{"compound": "reaction Co(acac)* → Co(CH3C(O)CC(CH3)O)* + H* on Co/Si-terminated CoSi2(110)", "system": "acac: acetylacetonate", "method": "rev-vdW-DF2", "remark": "this method missed its lab check; the surface itself rearranges; DFT didn't follow the whole path", "activation barrier from the adsorbed reactant [eV]": 0.65}
{"compound": "the reaction Ru(dmbd)(CO)3* → Ru(dmbd)(CO)2* + CO* on Ru(0001) precovered with 10.1 H per nm²", "system": "1.59 nm² cell, dmbd: 2,3-dimethylbutadiene", "method": "rev-vdW-DF2", "remark": "this method missed its lab check on clean surfaces' barriers; a ligand is bound by another atom than usual; the search may have missed a lower arrangement of the layer", "activation barrier from the adsorbed reactant [eV]": 0.16}
{"compound": "elementary step *SiBrCl → *SiBr + *Cl on tetragonal-phase MoSi2(110) with mixed Mo/Si termination", "method": "RPBE//rev-vdW-DF2", "remark": "the saddle is mainly another motion than the bond's breaking", "activation barrier from the adsorbed reactant [eV]": 0.42}
{"compound": "surface reaction SiH3N(CH3)2* → SiH2N(CH3)2* + H* on the silicon-terminated (111) face of C54-phase TiSi2 at an initial N(CH3)2 coverage of 3.7 per nm²", "system": "slab cell with a surface area of 1.36 nm²", "method": "rev-vdW-DF2", "remark": "this method missed its lab check on clean surfaces' barriers; an adsorbed state may be short-lived; it may split as it lands; the layer rearranges into a higher form than its reference, and a lower one may exist", "activation barrier from the adsorbed reactant [eV]": 0.51}
{"compound": "reaction AlH3(N(CH3)3)* → AlH2(N(CH3)3)* + H* on Al-terminated θ-CuAl2(001) precovered with 21.9 Cu per nm²", "system": "slab cell with a surface area of 1.46 nm²", "method": "RPBE//rev-vdW-DF2", "remark": "the surface itself rearranges; the layer rearranges into a lower form than its reference; an adsorbed state may be short-lived; it may split as it lands; the layer has a lower arrangement that the search missed; counts from the reactant's rearranged layer; the layer is metastable", "activation barrier from the adsorbed reactant [eV]": 0.09}
{"compound": "*TiCl4 → *TiCl3 + *Cl on the Si/Ti-terminated Ti5Si3(0001) facet", "method": "RPBE//rev-vdW-DF2", "remark": "the program warned about an electronic state; it probably has a faster way to split", "activation barrier from the adsorbed reactant [eV]": 0.12, "energy of the transition state relative to the gas-phase reactant [eV]": -1.26}
{"compound": "(CH3)2NNH2* → N(CH3)2* + NH2* on C6H6-precovered Mo(110) (1.7 C6H6/nm²)", "system": "slab cell with a surface area of 1.75 nm²", "method": "RPBE//rev-vdW-DF2", "activation barrier from the adsorbed reactant [eV]": 0.23}
{"compound": "the reaction AlH3(N(CH3)3)* → AlH3* + N(CH3)3* on Al/Rh-terminated RhAl(110) precovered with 3.0 CH2CHCH2 per nm²", "system": "1.01 nm² cell", "method": "RPBE//rev-vdW-DF2", "remark": "only an estimate, as no saddle converged", "activation barrier from the adsorbed reactant [eV]": 0.19, "energy of the transition state relative to the gas-phase reactant [eV]": -0.81, "energy of the transition state less that on the clean surface, both relative to the gas [eV]": 0.61}
{"compound": "Zr(C2H4)Cl3(ads) → ZrCl3(ads) + C2H4(ads) on Al-terminated ZrAl3-type ZrAl3(110)", "method": "optB88-vdW//rev-vdW-DF2", "remark": "the same calculation in rev-vdW-DF2 missed its lab check", "activation barrier from the adsorbed reactant [eV]": 1.12}
{"compound": "AlH3(a) → AlH2(a) + H(a) on the Al-terminated (10-11) face of Ni2Al3", "method": "optB88-vdW//rev-vdW-DF2", "remark": "the same calculation in rev-vdW-DF2 missed its lab check", "activation barrier from the adsorbed reactant [eV]": 0.41, "energy of the transition state relative to the gas-phase reactant [eV]": -1.91}
{"compound": "CHCCHO(a) → CHCCH(a) + O(a) on the Rh(100) facet", "method": "optB88-vdW//rev-vdW-DF2", "remark": "the same calculation in rev-vdW-DF2 missed its lab check", "activation barrier from the adsorbed reactant [eV]": 1.12, "energy of the transition state relative to the gas-phase reactant [eV]": -2.76}
{"compound": "CH3CHO(a) → CH3CO(a) + H(a) on the Al-terminated (100) face of NiAl", "method": "rev-vdW-DF2", "remark": "this method missed its lab check", "activation barrier from the adsorbed reactant [eV]": 0.60, "energy of the transition state relative to the gas-phase reactant [eV]": -1.87}
{"compound": "the reaction IrCl(CO)3* → Ir(CO)3* + Cl* on Ir(111) precovered with 7.8 O per nm²", "system": "1.03 nm² cell", "method": "r2SCAN+rVV10//rev-vdW-DF2", "remark": "the same calculation in rev-vdW-DF2 missed its lab check on clean surfaces' barriers", "activation barrier from the adsorbed reactant [eV]": 0.83, "energy of the transition state relative to the gas-phase reactant [eV]": -1.69, "energy of the transition state less that on the clean surface, both relative to the gas [eV]": 2.07}
{"compound": "reaction NiCp(NO)* → Ni(NO)* + (Cp)* on Ni-terminated δ-Ni2Si(100) (axes b < a < c) precovered with 7.6 H per nm²", "system": "slab cell with a surface area of 1.05 nm²", "method": "rev-vdW-DF2", "remark": "this method missed its lab check on clean surfaces' barriers; the layer rearranges into a higher form than its reference, and a lower one may exist; the barrier may be too high, as the path starts above the reactants' lowest state", "activation barrier from the adsorbed reactant [eV]": 1.53}
{"compound": "AlCl2(ads) → AlCl(ads) + Cl(ads) on Al/Cu-terminated η2-CuAl(001) in the b < c < a axis setting", "method": "RPBE//rev-vdW-DF2", "activation barrier from the adsorbed reactant [eV]": 0.23}
{"compound": "reaction Co(iPr-dad)2* → Co(iPr-dad)* + iPr-dad* on Co/Si-terminated CoSi(100) precovered with 0.6 iPr-dad per nm²", "system": "1.56 nm² cell, iPr-dad: 1,4-diisopropyl-1,4-diazabutadiene", "method": "RPBE//rev-vdW-DF2", "remark": "close to its periodic image, so may depend on the cell's size; a lower path may have been missed; only an estimate, as no saddle converged; the reactant is unbound in this method, so this means little", "activation barrier from the adsorbed reactant [eV]": 2.94}